Computed values

At the r²SCAN ΔSCF on r²SCAN+rVV10 geometries level, a surface Hf atom (bonded to 7 O; 1.6 Å below the adsorbate-free surface's top heavy atom) beside reacted HF (split into F (on Hf) and H (on O)) on monoclinic HfO₂(-111) hydroxylated to 2.3 bridged and 2.3 terminal OH groups/nm² (coverage 0.76 × 10¹⁴ cm⁻²) (remark: its lab check passed, but had no case like this; its calibration, in a metal, may not carry over; other products may be lower; less sure for a transition metal in a compound) shows a Hf 4f7/2 core-electron binding energy (CEBE) from the adsorbate-free substrate's vacuum level on a scale anchored to one measured line of 21.63 eV.